r2SCAN run on ordered Cd0.5Hg0.5S (I-42d) finished: lowest optical phonon at the zone centre (negative if imaginary) = 28.53 cm⁻¹
PBEsol run on Bi2Mn2Eu (P-3m1) (remark: not the ground state) finished: lowest optical phonon at the zone centre (negative if imaginary) = 41.55 cm⁻¹
PBEsol run on CuNiN (P4/nmm), at 12 GPa finished: lowest optical phonon at the zone centre (negative if imaginary) = 120.8 cm⁻¹
PBEsol run on niggliite (SnPt) finished: lowest optical phonon at the zone centre (negative if imaginary) = 76.67 cm⁻¹
PET-OMat-S+D3(BJ) (machine-learned potential) run on AlSBr (C2/m) finished: lowest optical phonon at the zone centre (negative if imaginary) = 43.33 cm⁻¹
PET-OMat-S (machine-learned potential) run on ZnHgCd2STe3 (Amm2) finished: lowest optical phonon at the zone centre (negative if imaginary) = 13.07 cm⁻¹
r2SCAN run on Ga2Se2Te (I41md), -4.5% biaxial strain in the (110) plane finished: lowest optical phonon at the zone centre (negative if imaginary) = 46.77 cm⁻¹
LDA run on IrCa2H5 (I4mm) finished: lowest optical phonon at the zone centre (negative if imaginary) = 160.2 cm⁻¹
HSE06 run on SnCuSbTe (R3m) finished: lowest optical phonon at the zone centre (negative if imaginary) = 36.12 cm⁻¹
PET-OMat-S (machine-learned potential) run on Ir3Cr (Pm-3m), -1.5% biaxial strain in the (110) plane finished: lowest optical phonon at the zone centre (negative if imaginary) = 111.8 cm⁻¹
PBEsol run on ZrAg2KCsS4 (P2), +1.2% biaxial strain in the (010) plane finished: lowest optical phonon at the zone centre (negative if imaginary) = 21.68 cm⁻¹, mean electronic relative permittivity = 4.842, long-wavelength refractive index (mean over directions) = 2.200
PBEsol run on Fe2Pb2OS2F2 (I4/mmm), at 6 GPa finished: lowest optical phonon at the zone centre (negative if imaginary) = 55.76 cm⁻¹
HISS run on Bi3K3Te2SSe3 (Cm) finished: lowest optical phonon at the zone centre (negative if imaginary) = 23.46 cm⁻¹
SevenNet-l3i5 (machine-learned potential) run on BaFeSO6 (P312) finished: lowest optical phonon at the zone centre (negative if imaginary) = 92.96 cm⁻¹
GAM run on CuCs5O2Te (P4/mmm) finished: lowest optical phonon at the zone centre (negative if imaginary) = 30.33 cm⁻¹
r2SCAN run on MnCu2SiSe4 (I-42m), +0.8% biaxial strain in the (001) plane finished: lowest optical phonon at the zone centre (negative if imaginary) = 56.58 cm⁻¹
Stillinger-Weber (force field) run on Zn2SSe (P-4m2) finished: lowest optical phonon at the zone centre (negative if imaginary) = 68.85 cm⁻¹
PET-OMAD-S (machine-learned potential) run on BiAgSrBa (F-43m), +4.5% biaxial strain in the (111) plane finished: lowest optical phonon at the zone centre (negative if imaginary) = 31.08 cm⁻¹
r2SCAN run on WO3 (P4/nmm), +1.5% shear strain between [001] and [110] finished: lowest optical phonon at the zone centre (negative if imaginary) = -171.9 cm⁻¹
r2SCAN run on Ni5SiAs (P4/mmm) finished: lowest optical phonon at the zone centre (negative if imaginary) = 148.6 cm⁻¹
SevenNet-0 (machine-learned potential) run on PbZrSr2O6 (Pm) finished: lowest optical phonon at the zone centre (negative if imaginary) = 56.33 cm⁻¹
r2SCAN run on Al3Ag4 (Immm), +2% biaxial strain in the (001) plane finished: lowest optical phonon at the zone centre (negative if imaginary) = 48.16 cm⁻¹
r2SCAN run on Zn2Mg3S3Se2 (R3m) finished: lowest optical phonon at the zone centre (negative if imaginary) = 35.19 cm⁻¹, mean electronic relative permittivity = 4.687, long-wavelength refractive index (mean over directions) = 2.165, birefringence (extraordinary less ordinary index) = -0.066
PET-OMat-S (machine-learned potential) run on AgTaSe3 (Cmcm) finished: lowest optical phonon at the zone centre (negative if imaginary) = 20.64 cm⁻¹